Computed values

formula	space group	system	method	remark	result
LaY14Zr intermetallic	P4/mmm	neutral La_Y (site 4 of 5), calculated in a cell of 32 atoms	HSE03	-	DOS near EF (about ±0.4 eV) 1.435 states/eV per atom
Mg3Sc4Rh	P4/mmm	neutral Sc vacancy (13-fold site), 32-atom cell	MS0	-	DOS near EF (about ±0.4 eV) 0.827 states/eV per atom
Ti2NbAl3	Cmmm	neutral Al-on-Nb antisite, 36-atom cell	HSE06	-	DOS near EF (about ±0.4 eV) 0.456 states/eV per atom
Ni3Au2CuSn6 intermetallic	P-31m	-	HSE06	-	DOS near EF (about ±0.4 eV) 0.336 states/eV per atom
YZr2N3	I4/mmm	P substituting for N (next to 1 Y and 5 Zr), 1 in 15	GGA-PBEsol	-	DOS near EF (about ±0.4 eV) 0.265 states/eV per atom
NiS (nickel sulfide)	P42/mmc	-	r2SCAN+rVV10	-	DOS near EF (about ±0.4 eV) 0.468 states/eV per atom
Ti2CoIn intermetallic	P-1	Fe_Co, 1-in-6 replacement	GGA-PBEsol	doubtful: the average over energy may be far from the value at the Fermi level itself, and can even change the other way	DOS near EF (about ±0.4 eV) 0.886 states/eV per atom
Ta6WC7 (tantalum tungsten carbide)	C2/m	-	GGA-PBEsol	-	DOS near EF (about ±0.4 eV) 0.340 states/eV per atom; shear modulus (VRH average) 221.1 GPa; Young's modulus (Voigt–Reuss–Hill average) 548.2 GPa; ν_VRH 0.240; speed of sound (longitudinal, polycrystalline) 6.601 km s⁻¹; polycrystalline shear wave velocity 3.863 km s⁻¹
ThCr2Si2-type LaCo2Si2	I4/mmm	-	SCAN	-	DOS near EF (about ±0.4 eV) 0.662 states/eV per atom
Ti2Sn3Se10 (titanium tin selenide)	P-1	Bi_Se (site 2 of 5), 1-in-20 replacement	HSE06+D3(BJ)	-	DOS near EF (about ±0.4 eV) 0.159 states/eV per atom
AlB2-type MnB2	P6/mmm	Zn_Mn, 1-in-8 replacement	MS1	-	DOS near EF (about ±0.4 eV) 0.172 states/eV per atom; near-EF spin polarization -3.03 %; total spin moment ms of the cell 4.431 Bohr magnetons; largest single-site spin moment (m_max) 3.290 Bohr magnetons
YAg2Si2 (yttrium silver silicide)	I4/mmm	Ca_Y, 1-in-5 replacement	GGA-PBEsol	-	DOS near EF (about ±0.4 eV) 0.239 states/eV per atom
LaNb2Al4 intermetallic	I4/mmm	neutral v_Nb, calculated in a cell of 28 atoms	HISS	-	DOS near EF (about ±0.4 eV) 0.491 states/eV per atom
Y2Al3Si2 (yttrium aluminum silicide)	C2/m	Zr_Y, 1-in-8 replacement	GGA-PBEsol	-	DOS near EF (about ±0.4 eV) 0.278 states/eV per atom
Ni2Co3RuSi4	P2/m	-	GGA-PBEsol	-	DOS near EF (about ±0.4 eV) 0.674 states/eV per atom
BaCu4As2 (barium copper arsenide)	R-3m	Sn_As, 1-in-8 replacement	rev-vdW-DF2	-	DOS near EF (about ±0.4 eV) 0.309 states/eV per atom
Nb6Zn7 intermetallic	R-3m	W_Nb (15-fold site), 1-in-24 replacement	SOGGA	-	DOS near EF (about ±0.4 eV) 0.658 states/eV per atom
Cr2Ti3CN4	R3m	substitutional vanadium on the Ti site (site 3 of 3), 1-in-12 replacement	r²SCAN	doubtful	DOS near EF (about ±0.4 eV) 0.332 states/eV per atom; near-EF spin polarization -6.10 %; total spin moment ms of the cell 18.3 Bohr magnetons; largest single-site spin moment (m_max) 2.456 Bohr magnetons
NbMo2ReS8 (niobium molybdenum rhenium sulfide)	Pmm2	neutral v_Mo (site 1 of 2), calculated in a cell of 24 atoms	HSE06+D3(BJ)	-	DOS near EF (about ±0.4 eV) 0.439 states/eV per atom
Al2B5N5As2	R3m	P_N (site 4 of 5), doped with 5% phosphorus	r2SCAN+rVV10	-	DOS near EF (about ±0.4 eV) 0.072 states/eV per atom
BaCa3Al8 intermetallic	Cm	Sn_Al (site 2 of 4), 1-in-24 replacement	r2SCAN+SOC	-	DOS near EF (about ±0.4 eV) 0.466 states/eV per atom
SrCaCu2P2 (strontium calcium copper phosphide)	P-3m1	neutral Ca_Cu, calculated in a cell of 24 atoms	r2SCAN+rVV10	-	DOS near EF (about ±0.4 eV) 0.301 states/eV per atom
Pd2Cu3 intermetallic	C2/m	neutral O_i, calculated in a cell of 30 atoms	HSE12s	-	DOS near EF (about ±0.4 eV) 0.189 states/eV per atom
Ca2ZrPd9	P4/mmm	neutral Zr-on-Ca antisite, 24-atom cell	GGA-PBEsol	-	DOS near EF (about ±0.4 eV) 0.633 states/eV per atom
LaNi6Cu6 intermetallic	C2/m	neutral v_Cu (site 3 of 3), calculated in a cell of 26 atoms	GGA-PBEsol	-	DOS near EF (about ±0.4 eV) 0.890 states/eV per atom
Mg2Sc6CO	Fm-3m	Zn_Mg, 1-in-6 replacement	HSE06	-	DOS near EF (about ±0.4 eV) 0.515 states/eV per atom
Hf2ZrCo3 intermetallic	P4/mmm	-	r²SCAN	-	DOS near EF (about ±0.4 eV) 0.494 states/eV per atom; near-EF spin polarization 62.66 %; largest single-site spin moment (m_max) 1.443 Bohr magnetons
La2Pd4As3Te	P-4m2	Bi_As (4-fold site), doped with 16.7% bismuth	HSEsol	-	DOS near EF (about ±0.4 eV) 0.344 states/eV per atom
Fe3Ni intermetallic	Fm-3m	-	GAM	-	DOS near EF (about ±0.4 eV) 0.891 states/eV per atom; near-EF spin polarization -69.84 %; largest single-site spin moment (m_max) 2.865 Bohr magnetons; magnetocrystalline anisotropy K per atom (K > 0 for an easy axis) 0.000 meV per atom; E_MCA/V (easy axis positive) 0.000 MJ/m³; orbital part of the moment on the most strongly magnetic element 0.047 Bohr magnetons
Ta2Si (tantalum silicide)	Pnma	-	AM05	-	DOS near EF (about ±0.4 eV) 0.364 states/eV per atom
MgYZn4 intermetallic	P6/mmm	-	vdW-DF	-	DOS near EF (about ±0.4 eV) 0.478 states/eV per atom
VTa2NbC4	I-4m2	neutral Nb vacancy, 32-atom cell	r2SCAN+SOC	-	DOS near EF (about ±0.4 eV) 0.348 states/eV per atom